Simulation summary

Task: estimate the RPBE ΔSCF on r2SCAN+rVV10 geometries result for a Cl atom (bonded to Ti of the surface; one of 3 alike) of reacted WCl6 (split into Cl3W (on Si and Ti) and 3 × Cl (on Ti)) on clean C54-TiSi2(001) (adsorbed at an areal density of 0.64/nm²) (remark: its lab check passed, but had no case like this; the thin slab distorts; the surface is metastable, as it has a lower form; other products may be lower).
Answer: Cl 2p3/2 BE (vs. EF, one-point calibration to experiment) 197.89 eV

Q: What does PBEsol ΔSCF on r2SCAN+rVV10 geometries give for a Cl atom (in Cl2HSi; bonded to Si, and to Ga of the surface) of reacted SiHCl3 (split into Cl2HSi (on Ga and N) and Cl (on Ga)) on bare GaN(10-10) (coverage 1.01 per nm²) (remark: its lab check passed, but had no case like this; other products may be lower)?
A: The Cl 2p3/2 core ionization energy (relative to the vacuum level of the surface with no adsorbate, calibrated using one experimental peak) is 205.26 eV.